Computed values

Within RPBE on r2SCAN geometries, Bi impurity in Ta in Im3̄m, No. 229 (remark: the same calculation in r2SCAN missed its lab check on differences between solutes) is found to have an activation energy for vacancy-mediated diffusion at equilibrium, referenced to the most stable site of 3.39 eV. Within HSE06 on r2SCAN+rVV10 geometries, rock-salt AlN co-doped with 4.17 at.% Sr and 4.17 at.% Zr (cation basis) (stress-free, Al₄₄Sr₂Zr₂N₄₈ SQS supercell, one configuration) (remark: not checked against measurements) is found to have a valence band offset relative to the wurtzite phase (anion-aligned) of 0.37 eV and a conduction-band offset relative to the wurtzite phase, aligned at the anions of -0.37 eV. Within HSE06 on r2SCAN geometries, α-Ga2O3 (R-3c) with Nb on 3.12% of the Ga sites (1.3×10²¹ cm⁻³) (periodic array of neutral dopants, at the undoped r2SCAN lattice, no spin-orbit coupling) (remark: not checked against measurements) is found to have a ΔE_VBM (doped minus undoped, host cores aligned) of -0.034 eV, a Bloch character retained by the valence band edge of 97 %, a Nb character of the VBM of 0.1 %, a valence-band-edge spin splitting ΔEv (minority − majority) of 0.008 eV, a CBM energy of the doped crystal relative to the pristine CBM, after alignment at the host cores of 0.105 eV and a CBM spectral weight of 97 %. a dangling bond on an In atom bonded to two P and one O, close to the interface of In-terminated InP(001) with HfO₂ (in InP, 1.0 Å from the lower cation-terminated InP(001)/HfO₂ interface (no. 2)) was studied in HSE06 hybrid DFT (remark: one site in one model; one charge is only metastable; the carrier is trapped on other atoms nearby; this method failed its lab check on Si and SiC; includes rebonding), where its mass-weighted displacement ΔQ between charge states +1 and -1 equals 13.5 amu^½ Å. The close-packed B-type step (triangular microfacet) on the (111) surface of Ni in Fm3̄m, No. 225 (non-reconstructed (331) vicinal slab, 1 ML step height, 5.0 Å terrace width) was studied in LDA on rescaled PBEsol geometries (remark: such dipoles came out smaller than the few measured ones), where its electric dipole moment of one repeat length of step (positive for work function change ΔΦ < 0) equals 0.150 D. Within r2SCAN on HSE06 geometries, C on Si's site next to Zr on Si's site in α-quartz SiO2 in P3221 (charge +1, spin 1/2, about C1 symmetry, nucleus: Zr with 4 O at 1.90 to 2.07 Å, part of the defect, 2.98 Å from the atom with the most spin) (remark: the isotropic part is numerically unsure by about 3 MHz; the isotropic part lacks core polarization; in a test radical the isotropic part was over 25% off the all-electron value) is found to have an isotropic component of the ⁹¹Zr hyperfine tensor of 0.76 MHz. Within PBE0-D3(BJ) on r2SCAN+rVV10 geometries, the reaction Si-O + HBr → Si-Br + H-O of one molecule with one Si-O bond in amorphous HfSiO₄ network (attack on the Si of one SiO4 unit, at a 1.6 Å bond selected for a low-lying TS and product, leaving O shared by 2 Si at an angle of 130°) (remark: a learned potential made the glass; the attacked bond doesn't fully break) is found to have a theoretical HOMO–LUMO gap of the product cell at Γ of 6.69 eV. Within TASK, indium vacancy with 2 incorporated hydrogen atoms near the interface of amorphous HfO₂ on amorphous In₂O₃ (d_int = 0.8 Å (in a-In₂O₃, from interface #1)) (remark: one site in one model; shallow levels aren't counted; includes a wider rearrangement of the stack) is found to have a stable defect charge at EF − EV = 0, with EV that of a-In₂O₃ of 4 e and a charge state of lowest formation energy at the conduction band minimum of amorphous In₂O₃ of -1 e. An O atom (bonded to 2 In and 2 Zn; 3.91 Å from the defect) at an O vacancy (charge +2; the missing O was bonded to 4 Zn; nearest metals Zn at 2.0 Å, Zn at 2.1 Å, Zn at 2.3 Å, Zn at 2.5 Å and Zn at 3.3 Å) in In-Zn-O in the amorphous phase (In:Zn at. ratio 1:5) was studied in HSE06 on r2SCAN geometries (remark: such values missed their lab check; a learned potential made the glass; includes a lasting rearrangement of the glass), where its ¹⁷O quadrupolar coupling constant C_Q equals 2.76 MHz. Within r2SCAN-D4/SMD//B3LYP-D4, aqueous F⁻-assisted H₂O₂ oxidation of the Si-Si bond of SiH(SiH₃)F-SiH₃, a cluster model for silicon (nonconcerted oxidation, 3 additional explicit H₂O, 1 M preformed etchant complex) (remark: this method missed its lab check; no saddle was found, so a constrained structure stands in for it) is found to have a G(TS1) − G(separated reactants) for Si–O bond formation with H transfer at 25 °C of 36.7 kJ/mol. Within HSE06 on r2SCAN geometries, an O atom (bonded to 4 In; 2.78 Å from the defect) at an O vacancy holding one H (charge +1; as H on metal; the missing O was bonded to 4 In; nearest metals In at 2.1 Å, In at 2.3 Å, In at 2.5 Å, In at 2.6 Å and Ga at 3.3 Å) in a-In–Ga–Zn–O with cation ratio In:Ga:Zn = 4:1:1 (remark: such values missed their lab check; a learned potential made the glass) is found to have a ¹⁷O quadrupolar coupling constant C_Q of 2.10 MHz. A C atom (in C6H18N3Ti; bonded to 3 H and N; one of 6 alike) of the adsorbed product of the step Ti(NMe2)4 → Ti(NMe2)3* + NMe2* on bare InP(110) (coverage 0.68 per nm²) was studied in r2SCAN+rVV10 (remark: the product may have lower forms), where its minimum C–H bond length equals 1.09 Å, its longest C-H bond distance equals 1.10 Å, its C-N bond distance equals 1.48 Å and its vertical position with respect to the top non-H surface atom prior to adsorption equals 2.6 Å. Within ωB97M-V/SMD//B3LYP-D4, the second transition state in the aqueous cleavage of the Ge-O bond of Ge(OH)3-OSiH3 (a cluster model of SiGe's oxide) by acid hydrolysis with H3O⁺ (4 further explicit waters, etchant at 1 mol/L, associative path; at this point: H transfer) is found to have a Ge-O Wiberg bond order (bond to the leaving group) of 0.48, a net atomic charge of the germanium centre from intrinsic atomic orbitals of 1.75 e and an IAO partial charge of the leaving oxygen atom of -0.88 e. Within B3LYP-D4/C-PCM with no outer waters, the [Ce(H₃SiO₄)₂(H₂O)₆]2+ cation in aqueous media (dodecahedral, singlet, ligand bound by 2 O, protonated at O ×6; ligand, in any protonation state: silicate) is found to have a shortest Ce–O(ligand) bond length of 2.113 Å, a longest Ce–O(L) distance of 2.119 Å, a shortest Ce–O(aqua) bond length of 2.512 Å and a maximum Ce–O(water) bond length of 2.585 Å. Bismuth diffusion via vacancies in NiSi in Pnma, No. 62 (Si sublattice, paired with V_Si, lattice parameters b < a < c, rich limits at the elemental references or the onset of spontaneous vacancy formation, other compounds not considered) was studied in RPBE on r2SCAN geometries (remark: the same calculation in r2SCAN missed its lab check; diffusion in real samples may be far faster), where its Ni-rich activation energy for diffusion via equilibrium vacancies equals 1.26 eV and its Si-rich activation energy for diffusion via equilibrium vacancies equals 2.18 eV. A Zn atom (bonded to 4 O at 1.85 to 2.03 Å) in amorphous In-Zn oxide (In:Zn = 1:1) (defect-free, quenched sample 7) was studied in r2SCAN meta-GGA (remark: such values missed their lab check; a learned potential made the glass), where its QCC C_Q for Zn-67 equals -25.0 MHz and its electric-field-gradient (EFG) asymmetry η equals 0.49.